compound & symmetry & case & measured & functional & result \\
\hline
SbAs$_3$Se$_6$ & P2$_1$/m & - & - & r2SCAN+rVV10 & volume per atom 26 Å3/atom \\
Li$_{18}$Cd$_{11}$In$_2$Sn$_9$S$_{39}$ & P1 & - & - & r²SCAN & magnetization M 0.0 μ_B/atom \\
OsIr$_2$ & Immm & (031)-oriented surface & - & RPBE & E$_{ads}$(N) from RPBE -0.49 eV; E$_{ads}$(O) from RPBE 0.33 eV; difference in energy of adsorption (N minus O) at the GGA-RPBE level -0.82 eV \\
GdLuGaAlO$_6$ & I4$_1$/a & - & - & HSE06 & enthalpy of formation -3.1 eV/atom \\
Sr$_4$GeSe$_2$ & I$\bar{4}$2d & - & - & HSE06 & calculated E$_g$ (direct) 1.32 eV; calculated band gap including spin-orbit coupling 1.28 eV \\
Zr$_7$C$_6$Bi$_2$ & P$\bar{3}$m1 & - & - & r²SCAN & calculated E$_g$ 0.0 eV \\
AgSc(CO$_3$)$_2$ & R$\bar{3}$ & - & - & G0W0 from r2SCAN (with r2SCAN's spin-orbit coupling added) & smallest direct bandgap in single-shot GW (G₀W₀) with spin–orbit effects 6.10 eV; calculated direct QP gap minus fundamental QP gap (G_0W_0, SOC included) 0.29 eV \\
ZrFeCo & Imma & (101)-oriented surface & - & r²SCAN & E$_{surf}$ 2.4 J m-2 \\
AgScHfSe$_2$S$_2$ & P4$_1$22 & - & - & HSE06 & calculated E$_g$ 1.6 eV \\
Sn$_8$W$_8$O$_{33}$ & P1 & - & - & r2SCAN+U & rigidity modulus 46 GPa; E 115 GPa \\
NaTa$_6$Nb$_4$S$_4$ & P4/mmm & - & - & r²SCAN & magnetization M 0.0 μ_B/atom \\
Cu(N2)(AsF6) & Pnma & no spin & - & r2SCAN+rVV10 & density ρ 3.40 g/cm3; cohesive energy of the solid 3.89 eV/atom \\
LaY$_3$N$_4$ & P4/nmm & - & - & r²SCAN & volume per atom 16 Å3/atom \\
Sr$_{15}$Ag$_4$O$_{24}$ & P2 & - & - & r²SCAN & volume per atom 15 Å3/atom \\
Mg2TiO3 & P-6m2 & - & - & r²SCAN & enthalpy of formation -2.8 eV/atom \\
Mg$_2$Zn$_3$As$_2$Te$_2$ & P$\bar{4}$2$_1$m & - & - & r2SCAN+rVV10 & rigidity modulus 20 GPa; E 52 GPa \\
MgTaRu2 & Fm-3m & - & - & r²SCAN & bulk modulus B 213 GPa \\
SrSnF$_4$ & P4/nmm & - & - & HSE06 & calculated E$_g$ (direct) 4.53 eV; calculated band gap including spin-orbit coupling 4.27 eV \\
Na$_6$(BO$_4$)(BO$_3$) & Pc & - & - & HSE06 & volume per atom 12 Å3/atom \\
CsBa2LaPt2Zn2C12 & P-3m1 & - & - & r2SCAN+rVV10 & enthalpy of formation -0.3 eV/atom \\
Mg$_5$Bi$_2$Te$_2$ & I$\bar{4}$2d & - & - & r2SCAN+rVV10 & enthalpy of formation -0.6 eV/atom \\
ZrNiSb & F-43m & - & - & r²SCAN & enthalpy of formation -0.7 eV/atom \\
Ca3HfP2Se2 & Cmmm & - & - & r2SCAN+rVV10 & volume per atom 23 Å3/atom \\
Al2O3 & Pna21 & - & Al2O3 (phase not stated): band gap = 8.7 eV & HSE06 & calculated E$_g$ 7.0 eV \\